[DFT (r2SCAN)] Sr2PdPt4Al3 (P-4m2): enthalpy of formation = -0.94 eV per atom
[DFT (r2SCAN)] HoPtSi (Pnma): elastic constant C44 = 93.1 GPa, elastic constant C55 = 75.5 GPa, elastic constant C66 = 55.5 GPa
[DFT (r2SCAN)] Dy3NiAlS7 (P63): B/G ratio = 1.78, longitudinal speed of sound = 4.72 km s⁻¹, sound velocity v_T (shear mode) = 2.67 km s⁻¹, Debye-averaged speed of sound = 2.97 km s⁻¹, Debye temperature T_D = 325 K, lower limit of lattice thermal conductivity = 0.76 W/(m·K)
[hybrid DFT (HSE06)] C7H7Cl2CuN7 (P-1): calculated bandgap = 2.92 eV